* CrV2MoN4 in P3m1, No. 156, P3m1 order with 4% unlike pairs: r2SCAN density of states N(E) averaged over approximately E_F ± 0.4 eV 0.429 states/eV per atom, total energy with respect to the P3m1 configuration with 9% unlike-atom pairs -26.19 meV/atom
* FeCo2Sn in P4/mmm, No. 123: MACE-MPA-0 (machine-learned potential) mean atomic volume 13 Å3/atom
* Hf3Al in Pm-3n, No. 223: LDA mean atomic volume 19 Å3/atom
* AuNiF6 in R-3, No. 148: r2SCAN net magnetic moment μ 0.1 μB per atom
* Pt4NiAg in P4/mmm, No. 123, spins ferromagnetic: PBEsol E_f 0.0 eV per atom
* Zn2Hg2SSe3 in R3m, on the lattice of Cd2Hg2SSe3: HSE06 theoretical band gap 0.4 eV
* Ta2TiO6 in Cm, No. 8: MACE-MPA-0 (machine-learned potential) frequency of the lowest Γ-point optical mode (negative values denote imaginary frequencies) 58.55 cm^-1
* Pt3Ni3VSi2 in I-4m2, No. 119, at 6 GPa: r2SCAN reflectivity at 589 nm 66.84 %, index of refraction n for 589 nm light 2.942, extinction coefficient k at 589 nm 4.466, index of refraction n for 193 nm light 1.344, extinction coefficient k at 193 nm 2.028
* hemusite (Cu6SnMoS8), at 6 GPa: r2SCAN electron effective mass 2.42 m₀
* Hg3Be2Se4Te in Imm2, on the lattice of Cd3Be2Se4Te: HISS+SOC theoretical E_g^dir 0.882 eV
* ZnGaAlS4 in I-4, at 0.5 GPa: GLLB-SC harmonic average of the effective mass of holes over crystal directions 0.577 m₀
* BaZn2O3 in Immm, No. 71: LDA incompressibility 144 GPa